formula & system & theory & mean F–Ga distance (defect F to 2 Ga neighbours) [Å] \\
\hline
hexagonal gallium nitride & F$_{\mathrm{N}}$ center, defect charge 0, C1 point symmetry & HSE06 at r2SCAN's lattice & 1.944 \\